r2SCAN gives TaNb4C4 (I4/m) a ρ of 9.02 g/cm³, an energy relative to competing phases of 42 meV/atom, an energy of cohesion of 7.79 eV per atom and a density of states at the Fermi level of 0.34 per eV per atom. r2SCAN predicts that a (10-10) slab of As2SSc6 (P-62m) has a r2SCAN E_ads(NH3, molecular) of -0.99 eV.